DFT results

formula	symmetry	case	method	remark	result
Ge₂HfO₈Ti	I-4	periodic 1/1 multilayer	MS2	doubtful	harmonic mean of the directional hole effective masses 1.532 mₑ
C₄Cu₂KRb	P-4m2	periodic 1/1 multilayer	MS-PBEl	doubtful	harmonic mean of the directional hole effective masses 1.183 mₑ
NaInAs	C2/m	-	r²SCAN	-	harmonic mean of the directional hole effective masses 0.434 mₑ
Pb3S2I2	C2/m	-	GGA-PBEsol	-	harmonic mean of the directional hole effective masses 0.379 mₑ
BaKSb	P6₃/mmc	-	LMBJ	-	harmonic mean of the directional hole effective masses 0.245 mₑ
AgCsCuRbTe₂	P3m1	periodic 1/1 multilayer	TASK	-	harmonic mean of the directional hole effective masses 0.233 mₑ
ordered In₀.₅Ga₀.₅P	Cmmm	periodic 3/3 multilayer	SCAN+rVV10	-	harmonic mean of the directional hole effective masses 0.263 mₑ
Ca₂GeO₆Si	R-3m	periodic 2/2 multilayer	GGA-PBEsol	-	harmonic mean of the directional hole effective masses 0.884 mₑ; G_Hill 140.6 GPa; VRH-averaged elastic modulus E 345.1 GPa; Poisson's ratio (Voigt–Reuss–Hill average) 0.227; longitudinal wave speed cL in a polycrystal 9.200 km s⁻¹; aggregate shear-wave velocity VS 5.469 km s⁻¹
rock-salt CaO	Fm-3m	-	MVS	-	harmonic mean of the directional hole effective masses 0.885 mₑ
Si2Ge2N4SO	Cm	1 + 1 superlattice	HSE	-	harmonic mean of the directional hole effective masses 2.120 mₑ
Mg2Sn2SbPAs2	P1	2 + 2 superlattice	HSE	-	harmonic mean of the directional hole effective masses 0.201 mₑ
CCuNSe	P6₃mc	-	GGA-PBEsol	-	harmonic mean of the directional hole effective masses 0.515 mₑ